First-principles data

KSr2RuO5 (Immm, #71); HISS (remark: not the ground state); net moment 0.33 μB/atom
Hf2ZrCo3 (P4/mmm), (110) surface, 8.8 Å film; GGA-PBEsol (remark: doubtful); net moment 0.05 μB/atom